At the HSE06 level, a missing Si atom close to the Si₂N₂O/Si(001) heterointerface (Δz = 9.0 Å into Si from interface 2, site with coordination 4 (all Si)) (remark: one site in one model) shows a net spin magnetic moment in charge state +1 of 1 Bohr magnetons, a minimum Si–Si distance across the vacancy (q = +1) of 3.64 angstrom and a max. Hirshfeld spin per atom (Si, q = +1) of 0.38 Bohr magnetons.

At the r2SCAN level, the complex formed by nitrogen on the oxygen site and a lanthanum monovacancy (N_O–V_La) in A-type lanthanum(III) oxide (charge +2, at a 4-fold site of O, C1 symmetry, local vibrational mode: the highest of 3, mainly a stretch of O-N) (remark: its lab check passed, but had no case like this) shows a harmonic frequency of 1347 1/cm, a harmonic vibrational frequency with the defect's ¹⁴N replaced by ¹⁵N of 1324 1/cm and a harmonic wavenumber after ¹⁶O → ¹⁸O isotopic substitution of one oxygen atom 1.25 Å from the defect's nitrogen of 1319 1/cm.